Simulation summary

| compound | theory | result |
|---|---|---|
| tetragonal CdGeAs2(110)/tetragonal BaS3(100) interface, lattice match 2 | r²SCAN+rVV10 | work of separation 0.550 J/m²; shortest distance across 2.30 Å; interface dipole 0.185 eV |
| delafossite PtCoO2(01-12)/sulvanite-type Cu3TaTe4(110) interface | r²SCAN+rVV10 | shortest distance across 1.97 Å; interface dipole 1.03 eV |